[LAK on r2SCAN geometries] Zn-substituted Si3Ge (P-4m2, 2.08% of Si atoms replaced, dopant density 7.5×10²⁰ cm⁻³), ordered alloy, periodic array of neutral dopants, site beside 2 Si and 2 Ge, at the undoped r2SCAN lattice, site symmetry mm2, no spin-orbit coupling (remark: not checked against measurements; another form is close in energy, and other methods may prefer it; its carriers are neither clearly free nor bound): height of the conduction valley at 0.33 of the Γ-to-Z distance above the conduction band minimum in the pristine host = 0.156 eV, doping-induced change in the separation from the CB minimum of the conduction valley at 0.33 along Γ→Z = 0.008 eV
[r2SCAN meta-GGA] La substituting for W in amorphous W2C, mean over sites (remark: not checked against measurements; a learned potential made the glass; some hops end in hardly any well; some hops differ from the host atom's; only 1 site gave a value; sites were chosen for an easy hop of the host's atom): vacancy-mechanism activation energy referenced to W self-diffusion, ΔE_m − E_b with E_b positive for attraction = -1.94 eV
[r2SCAN meta-GGA] Ti substituting for Co at the coincidence interface of B20 CoSi(001) with O-terminated α-quartz SiO2(0001), most stable site, one solute atom per 1.54 nm², matched at 8:7 surface cells, rotated by 0°, SiO2 strained by 2.9% and 1.8% (remark: an idealized interface, with no sites tried inside the SiO2; the partner has distorted; r2SCAN probably overstates its magnetism; the host has moments that may be an artifact; the interface was relaxed in a higher electronic state): distance between the titanium solute and its closest oxygen neighbor = 2.01 Å, distance between the titanium solute and its closest cobalt neighbor = 2.42 Å, distance between the titanium solute and its closest silicon neighbor = 2.54 Å, Bader charge of the Ti solute = 1.50 e, atomic magnetic moment of the Ti solute, Hirshfeld partitioning = 0.22 Bohr magnetons, volume of the Voronoi polyhedron around the Ti solute = 14.4 Å3
[r2SCAN meta-GGA] amorphous In-Ga-Zn oxide (In:Ga:Zn = 2:1:2), In atom (bonded to 5 O; to 6 O without the defect; 2.17 Å from the defect) at an O vacancy (charge +2; the missing O was bonded to 2 In and 1 Zn; nearest metals In at 2.2 Å, In at 2.3 Å, Zn at 2.5 Å, Zn at 2.9 Å and Ga at 3.5 Å) (remark: not checked against measurements; a learned potential made the glass; without the cell's charged background, about 0.2 eV higher per unit of positive charge; with the core hole its sign may differ): In 1s binding energy shift in the initial-state approximation, relative to the In mean in the pristine film = 0.42 eV, ΔE_B(In 1s, initial state) with respect to the same site in the defect-free cell = 0.99 eV